Calculated properties

[optB88-vdW//rev-vdW-DF2] the reaction Ru(CH3)Cp(CO)2* → Ru(CH2)Cp(CO)2* + H* on Ru(0001) precovered with 6.3 CH3 per nm², 1.59 nm² cell (remark: the same calculation in rev-vdW-DF2 missed its lab check on clean surfaces' barriers; the barrier may be too high, as the path starts above the reactants' lowest state; the layer rearranges into a higher form than its reference, and a lower one may exist; the search may have missed a lower arrangement of the layer; any barrier to entering the layer is left out): E_TS relative to the gas-phase reactant = -0.71 eV
[RPBE//rev-vdW-DF2] H2O* → OH* + H* on Mo(110) precovered with 4.5 N(CH3)2/nm², 1.12 nm² surface supercell (remark: the layer rearranges into a higher form than its reference, and a lower one may exist; any barrier to entering the layer is left out): E_TS relative to the gas-phase reactant = 0.80 eV